Calculated properties

iPrOH adsorbed on α-cristobalite SiO2(101) with 4.9 single silanols per nm² (coverage 0.61 per nm², intact) was studied in RPBE-D3//r2SCAN+rVV10 (remark: the same calculation in r2SCAN+rVV10 missed its lab check), where its adsorbate binding energy E$_b$ (more negative = stronger binding) equals -0.77 eV.